Calculated properties

Compound	Symmetry	System	Functional	Remark	Result	lab value
wurtzite MgTe	-	substitutional Al impurity at the Mg site, 1 in 18	GGA-PBE	-	substitution energy 2.12 eV	-
InZr2C MAX phase	P63/mmc, #194	substitutional B impurity at the C site, 1 in 8	GGA-PBEsol	-	mean density of states in a window of roughly ±0.4 eV centred on EF 0.380 states/eV per atom	-
zinc-blende AlAs	F-43m	-	HSEsol	-	calculated smallest valence-to-conduction band gap at the same k-point 2.774 eV	smallest direct gap 3.0 eV (zincblende)
orthorhombic Ga2InP3	Cmc21, #36	(110) face, 3.9 Å film	PBEsol+D3	-	electron affinity 3.48 eV	-
trigonal AlIn2NP2	P3m1, #156	neutral Al-site vacancy, 24-atom cell, from the pure elements	GGA-PBE	doubtful: it includes the strain energy of another functional's geometry	E_f 2.25 eV	-
trigonal ZrHf2CN2	P-3m1, #164	(10-10) face, 8.4 Å film	GGA-PBE	-	average nearest-neighbor distance 2.142 Å; film thickness t from the outermost nuclear positions 7.090 Å; shortest interatomic distance d_min 2.030 Å	-
Sb3GaSeS3Te2	Cm	-	rev-vdW-DF2	-	cell volume per atom 26.6 A^3/atom	-
trigonal Zn2SSe	P3m1, #156	(11-20) face, 7.9 Å film	HSE06+D3(BJ)-ATM	-	calculated band gap Eg 3.30 eV	-
cubic NiMoSi	F-43m, #216	(110) face, 3.9 Å film	BLYP	doubtful: it includes the strain energy of another functional's geometry	surface energy σ 1.24 J m-2	-
trigonal ZrTe2	P-3m1, #164	neutral Te-site vacancy, 27-atom cell, Zr-rich	PET-MAD-S 1.6 (machine-learned potential)	doubtful: it includes the strain energy of another functional's geometry	E_f 0.71 eV	-
Pb3SiSn4	Cm	-	GGA-PBEsol	-	formation energy 0.22 eV/atom	-
hexagonal Co3Rh	P-6m2, #187	-	RPBE	-	mean density of states in a window of roughly ±0.4 eV centred on EF 1.081 states/eV per atom; near-EF spin polarization -38.01 %; maximum spin magnetic moment on a single atom 1.855 μ_B	-
rhombohedral GaBNSb	R3m, #160	-	rev-vdW-DF2	-	unit cell dimension a 3.494 Å; length of lattice vector c 17.46 Å	-
monoclinic Ta3GeSi5	C2, #5	(001) face, 6.6 Å film	GGA-PBEsol	-	surface energy σ 2.61 J m-2	-
hexagonal SiC	P-6m2, #187	2D sheet, 1 layer	LDA	-	cleaving energy 0.29 J m-2	-
trigonal AlInPSb	P3m1, #156	substitutional Mg impurity at the In site, 25% Mg	GGA-PBE	-	mean density of states in a window of roughly ±0.4 eV centred on EF 0.149 states/eV per atom	-